DFT results

the Ni(CH₂CHCH₂)₂/NiAl(110) adsorption system (Al/Ni-terminated, 12.8 Al/nm² preadsorbed) (0.94 nm² surface supercell) was studied in RPBE//rev-vdW-DF2 (remark: the same calculation in rev-vdW-DF2 missed its lab check on clean surfaces; the surface itself rearranges; it binds differently on the clean surface), where its change in adsorption energy relative to the clean surface (positive = weaker binding) equals -1.40 eV.
The chlorine–aluminum complex (Cl(C)–Al(Si)) in 4H-silicon carbide in P6₃mc (4H polytype, charge -1, spin 1/2, on the hexagonal site of C and the quasi-cubic site of Si, about C1 symmetry, nucleus: Si with 3 C at 1.83 to 1.84 Å, 1 Cl at 2.47 Å and 1 Si at 2.63 Å, with the most spin) was studied in r2SCAN on HSE06 geometries, where its Voronoi atomic spin population ρ equals 0.323 electrons.
Within harmonic transition-state theory on RPBE//rev-vdW-DF2, the reaction Rh(acac)3* → Rh(acac)2* + acac* on Rh(111) precovered with 3.8 CO per nm² (1.57 nm² cell, acac: acetylacetonate) (remark: DFT didn't follow the whole path; may be too fast, as any rise to the separated fragments isn't counted; the reactant is unbound in this method, so this means little) is found to have a 200 °C forward rate constant, log10(k/s⁻¹) of 0.6, a 300 °C forward rate constant, log10(k/s⁻¹) of 2.9 and a 400 °C forward rate constant, log10(k/s⁻¹) of 4.5.
Within rev-vdW-DF2, an ordered monolayer of the phosphonic acid C7H9O3P (R-PO(OH)2 → RPO3H* + H*, R = benzyl, H* on a surface anion) on bare AlN(101̄0) surface (2.59 molecules/nm², 2 per cell) (remark: this kind of calculation missed its lab check; such tilts were far too large; protons moved, so the layer isn't quite the equation's product) is found to have a mean tilt angle θ of the tails relative to the surface normal of 81.5 degrees.
SiH₃N(CH₃)₂* → SiH₂N(CH₃)₂* + H* on Si-terminated C54-TiSi₂(111) with preadsorbed N(CH₃)₂ at 3.7 nm⁻² (1.36 nm² surface supercell) was studied in RPBE//rev-vdW-DF2 (remark: the layer rearranges into a higher form than its reference, and a lower one may exist; any barrier to entering the layer is left out), where its transition-state energy relative to the gas-phase reactant equals 1.58 eV.
An O atom (neighbours Ga at 1.88 Å (which has 5 O), Zn at 1.95 Å (4 O), In at 2.11 Å (6 O); 2.21 Å from the defect) at an O vacancy (charge +2; the missing O was bonded to 1 In and 2 Ga; nearest metals Ga at 2.1 Å, Ga at 2.2 Å, In at 2.8 Å, In at 3.4 Å and In at 3.5 Å) in amorphous In-Ga-Zn oxide (In:Ga:Zn = 3:1:1) was studied in r2SCAN (remark: not checked against measurements; a learned potential made the glass; without the cell's charged background, about 0.2 eV higher per unit of positive charge; with the core hole its sign may differ), where its initial-state O 1s core-level shift (CLS) from the mean O binding energy in the defect-free film equals -0.21 eV and its O 1s BE shift (initial state only, same atom, defective minus pristine) equals 0.77 eV.
the WO₃ model cluster WO₂(OH)-OWO₂OH at the first transition state of its tungsten–oxygen bond cleavage by H₃PO₄ in aqueous medium (2 further explicit waters, etchant at 1 mol/L, a path on which the metal first binds the new group; at this point: W-O forms) was studied in B3LYP-D4/C-PCM, where its W–O(leaving group) distance equals 1.839 Å, its absolute value of the imaginary frequency equals 60 cm-1, its length of the forming W–O bond equals 2.996 Å and its attack angle relative to the bond to the leaving group equals 79 degrees.
AgAlP₂Se₆ monolayer, CuInP₂S₆ structure type (relaxed from a polar start, dipole up) was studied in PBEsol (remark: not checked against measurements; it has no polar well), where its valence band edge referenced to the upper vacuum level equals -5.416 eV and its CB edge position vs. top vacuum level equals -3.935 eV.
Within PBE0-D3(BJ) on r2SCAN+rVV10 geometries, the reaction Sr-O + NH3 → Sr-NH2 + H-O of one molecule with one Sr-O bond in amorphous SrTiO₃ network (one site picked for a low TS, d(Sr–O) = 2.41 Å, CN(attacked Sr) = 7 O, CN(leaving O) = 2 Ti + 1 Sr, angles to the bond at O = 106°, 159°) (remark: the same calculation in r2SCAN+rVV10 missed its lab check on reaction energies; a learned potential made the glass; other bonds change too; the search is unsure in glasses with a metal; the attacked bond doesn't fully break) is found to have a ΔE_r with respect to the isolated gas molecule and the empty glass host (exothermic if < 0) of 0.12 eV.
Within RPBE//rev-vdW-DF2, the reaction Hf(CH3)(NH3)Cp2* → Hf(NH3)Cp2* + CH3* on Hf/N-terminated HfN(100) (remark: only an estimate, as no saddle converged) is found to have a forward activation barrier from the adsorbed reactant of 0.33 eV.
Within HSE06 on r2SCAN geometries, the F-43m phase of BAs with Mg-for-B substitution at 6.25% of the B positions (doping level 2.3×10²¹ cm⁻³) (periodic neutral impurities, r2SCAN lattice of the undoped host, spin-orbit coupling neglected) (remark: not checked against measurements) is found to have an E_F depth below E_V (undoped host in the RBA, same hole density p) of 0.592 eV and a rigid-band density of states at the Fermi level of the undoped host at the same hole concentration of 6.4e+21 per eV per cm³.
Randomly placed Al atoms on Si sites in NiSi in Pnma (3.1 per 100 lattice sites, or 6% of the Si sites) was studied in PBEsol, where its r.m.s. atomic displacement √⟨u²⟩ relative to the lattice sites equals 0.05 Å and its peak principal strain w.r.t. the perfect crystal of equal volume, any cell, error up to 2 percentage points equals 1.0 %.